When AlI3 adsorbed on Al/Rh-terminated RhAl(110) precovered with 4.9 I per nm² (1.01 nm² cell) is calculated with rev-vdW-DF2 (remark: an adsorbed state may be short-lived), the minimum adsorbate–surface Al–Rh distance is 2.47 Å, the minimum adsorbate–surface I–Al distance is 2.95 Å and the longest Al-I bond length in the adsorbate is 2.68 Å.